Simulation summary

tetragonal AlFe₂B₂ (P4/mbm) by DFT-r2SCAN => formation energy -0.30 eV/atom
triclinic C₂₄H₂₀N₂O₁₀Pb₂ (P-1) by r2SCAN+rVV10 => gap slope with pressure -40.2 meV/GPa, theoretical gap slope with log volume 0.66 eV, theoretical least direct gap slope with log volume 0.33 eV, hydrostatic bulk modulus 16.4 GPa
PdAgAu (C2) by DFT-r2SCAN => mean Bader charge (Pd) -0.03 e, mean Bader charge (Ag) 0.22 e, mean Bader charge (Au) -0.19 e
cubic Al₇Mg (Fm-3m) by DFT-r2SCAN => nearest neighbours (Al–Al) 2.86 Å, nearest neighbours (Mg–Al) 2.86 Å